Calculations on deposition of solid Ni from gaseous Ni(CH2CHCH2)2 and N2O by Ni(CH2CHCH2)2 + 12 N2O → Ni + 6 CO2 + 5 H2 + 12 N2, with all other species gaseous with ωB97M(2) with measured sublimation enthalpies (remark: the same calculation in ωB97M-V missed its lab check) yield a ΔH_rxn(298 K) of -35.52 eV. With ωB97M-V with measured sublimation enthalpies and rev-vdW-DF2's formation energy of the solid, we obtain for the reaction 5 MoH2Cp2(g) + Si3H8(g) → Mo5Si3(s) + 10 CpH(g) + 4 H2(g) (remark: this method missed its lab check) a ΔH_rxn(298 K) of -5.76 eV. Calculations on the reaction Rh(Me-amd)(CO)2(g) → Rh(s) + CH3NC(CH3)NCH2(g) + 2 CO(g) + 1/2 H2(g) (Me-amd: N,N'-dimethylacetamidinate) with CCSD(T) with measured sublimation enthalpies yield a ΔH_rxn(298 K) of 1.55 eV. With ωB97M-V with measured sublimation enthalpies, we obtain for MoF6(g) + 6 SiH(CH3)3(g) → Mo(s) + 6 SiF(CH3)3(g) + 3 H2(g) (remark: this method missed its lab check) a ΔH_rxn(298 K) of -9.39 eV. Calculations on the reaction 5 Ti(CH3)2Cp2(g) + 13 Si2H6(g) → Ti5Si3(s) + 10 cyclo[CH(SiH3)CHCHCHCH](g) + 5 C2H4(g) + 3 H2(g) + 13 SiH4(g) with ωB97M(2) with measured sublimation enthalpies and rev-vdW-DF2's formation energy of the solid (remark: the same calculation in ωB97M-V missed its lab check) yield a ΔH_rxn(298 K) of 4.28 eV. Calculations on the reaction 1/2 [ScCl3]2(g) + 5/2 SiH3CH3(g) → ScSi(s) + 3/2 SiCl2(g) + 5/2 H2(g) + 5/2 CH4(g) with CCSD(T) with measured sublimation enthalpies and rev-vdW-DF2's formation energy of the solid yield a ΔH_rxn(298 K) of 2.87 eV. Calculations on the reaction Ir(EtCp)(cod)(g) + 1/2 CH3OH(g) → Ir(s) + cod(g) + EtCpH(g) + 1/2 HCHO(g) (EtCpH: 1-ethylcyclopentadiene, cod: 1,5-cyclooctadiene) with CCSD(T) with measured sublimation enthalpies yield a ΔH_rxn(298 K) of 0.96 eV.